Simulation summary

Compound	Symmetry	System	Method	Result
HfNi2Si2	I4/mmm	+1.5% uniaxial strain along [100]	PBEsol+DMFT	largest persistent d-electron local moment in the paramagnet 0.048 μB; instantaneous d-shell moment (maximum over sites) 0.963 μB; quasiparticle mass renormalisation 1.133
cadmium cobalt platinum nitride Cd2CoPtN	P4/mmm	-	PBEsol+DMFT	largest persistent d-electron local moment in the paramagnet 1.141 μB; instantaneous d-shell moment (maximum over sites) 1.741 μB; quasiparticle mass renormalisation 2.938
Sc5Ni	C2/m	at 4 GPa	PBEsol+DMFT	largest persistent d-electron local moment in the paramagnet 0.072 μB; instantaneous d-shell moment (maximum over sites) 1.022 μB; quasiparticle mass renormalisation 1.030
Pt3Fe3Cu2 intermetallic	Cmmm	using the Ni3Fe3Cu2 cell parameters	PBEsol+DMFT	largest persistent d-electron local moment in the paramagnet 2.192 μB; instantaneous d-shell moment (maximum over sites) 2.529 μB